crystal	space group	functional	remark	net spin moment [μB/atom]
rhombohedral MgCd2CoO4	R3m	GGA-PBEsol	not the ground state	0.39
MnCo3Ga2	P2/m	HSE	doubtful: it relaxed to a cell whose proportions differ from the given one's by over 8%	1.50